Calculated properties

Q: What does TASK give for an O vacancy with 2 neighboring O replaced by 2 N, near the a-HfO2/a-SiO2 interface (at a depth of 1.2 Å in amorphous HfO2 from interface 1) (remark: one site in one model; shallow levels aren't counted; involves a charge at which two N have bonded as N2 or its anion; the defect moves or rebonds away from this site; a nearby site is lower; a lower state of another sort isn't counted)?
A: The stable charge with the Fermi level at the VBM of amorphous HfO2 is 6 e and the stable charge with the Fermi level at the CBM of amorphous HfO2 is -2 e.